* Li2PtGa [F-43m], DFT-r2SCAN optimised crystal structure: LAK ρ₀ × λ, isotropic constant electron mean free path 8.59 ×10⁻¹⁶ Ω m²
* CaCu5 [P6/mmm]: RPBE (remark: not checked against measurements) (ρ₀λ)_a, constant mean free path 13.2 ×10⁻¹⁶ Ω m², resistivity–mean free path product for transport along c, constant-λ approximation 7.02 ×10⁻¹⁶ Ω m², (ρ₀λ)_avg, average over transport directions, constant mean free path 10.2 ×10⁻¹⁶ Ω m²
* L12 TaIr3 [Pm-3m]: LAK (remark: not checked against measurements) ρ₀ × λ, isotropic constant electron mean free path 14.6 ×10⁻¹⁶ Ω m²
* Ni2ZnGe [Fm-3m]: HSE06 (remark: not checked against measurements) ρ₀ × λ, isotropic constant electron mean free path 7.19 ×10⁻¹⁶ Ω m²
* TiPtSi [Pnma], r2SCAN structure, axes b < a < c: LAK (ρ₀λ)_a, constant mean free path 134 ×10⁻¹⁶ Ω m², (ρ₀λ)_b, constant mean free path 77.8 ×10⁻¹⁶ Ω m², resistivity–mean free path product for transport along c, constant-λ approximation 96.7 ×10⁻¹⁶ Ω m², ρ·λ (constant-MFP model, with ρ taken as 3/Tr σ) 97.9 ×10⁻¹⁶ Ω m²
* tetragonal dimolybdenum boride [I4/mcm], DFT-r2SCAN optimised crystal structure: PBEsol (remark: the lattice has imaginary phonons at 295 K in one or more functionals) (ρ₀λ)_a, constant mean free path 8.08 ×10⁻¹⁶ Ω m², resistivity–mean free path product for transport along c, constant-λ approximation 6.28 ×10⁻¹⁶ Ω m², ρ·λ (constant-MFP model, with ρ taken as 3/Tr σ) 7.37 ×10⁻¹⁶ Ω m²
* h-Al2Ti, in the setting with a < b: r2SCAN (remark: not checked against measurements) (ρ₀λ)_a, constant mean free path 14.6 ×10⁻¹⁶ Ω m², (ρ₀λ)_b, constant mean free path 19.6 ×10⁻¹⁶ Ω m², resistivity–mean free path product for transport along c, constant-λ approximation 24.7 ×10⁻¹⁶ Ω m², (ρ₀λ)_avg, average over transport directions, constant mean free path 18.8 ×10⁻¹⁶ Ω m²
* Li4Sr3Sb4 [Immm], r2SCAN-relaxed structure, a < b < c: PBEsol (remark: without dispersion, so weakly bound layers or chains may lie too far apart) (ρ₀λ)_a, constant mean free path 88.3 ×10⁻¹⁶ Ω m², (ρ₀λ)_b, constant mean free path 50.2 ×10⁻¹⁶ Ω m², resistivity–mean free path product for transport along c, constant-λ approximation 345 ×10⁻¹⁶ Ω m², ρ·λ (constant-MFP model, with ρ taken as 3/Tr σ) 87.9 ×10⁻¹⁶ Ω m²
* LuRhGe [Pnma], r2SCAN-optimized geometry with lattice parameters b < a < c: LAK (ρ₀λ)_a, constant mean free path 32.6 ×10⁻¹⁶ Ω m², (ρ₀λ)_b, constant mean free path 18.1 ×10⁻¹⁶ Ω m², resistivity–mean free path product for transport along c, constant-λ approximation 27.6 ×10⁻¹⁶ Ω m², ρ·λ (constant-MFP model, with ρ taken as 3/Tr σ) 24.6 ×10⁻¹⁶ Ω m²
* rock-salt lanthanum antimonide, DFT-r2SCAN optimised crystal structure: r2SCAN (remark: without dispersion, so weakly bound layers or chains may lie too far apart; its Fermi surface is small, so slight doping could change this greatly) ρ₀ × λ, isotropic constant electron mean free path 306 ×10⁻¹⁶ Ω m²
* BaCuSb [P63/mmc], DFT-r2SCAN optimised crystal structure: r2SCAN with spin–orbit coupling (remark: without dispersion, so weakly bound layers or chains may lie too far apart; its Fermi surface is small, so slight doping could change this greatly; it has a gap, or nearly one, in some functional, so may be no metal) (ρ₀λ)_a, constant mean free path 278 ×10⁻¹⁶ Ω m², resistivity–mean free path product for transport along c, constant-λ approximation 635 ×10⁻¹⁶ Ω m², ρ·λ (constant-MFP model, with ρ taken as 3/Tr σ) 342 ×10⁻¹⁶ Ω m²
* rhombohedral nickel carbide, DFT-r2SCAN optimised crystal structure: PBEsol (ρ₀λ)_a, constant mean free path 11.3 ×10⁻¹⁶ Ω m², resistivity–mean free path product for transport along c, constant-λ approximation 9.05 ×10⁻¹⁶ Ω m², ρ·λ (constant-MFP model, with ρ taken as 3/Tr σ) 10.4 ×10⁻¹⁶ Ω m²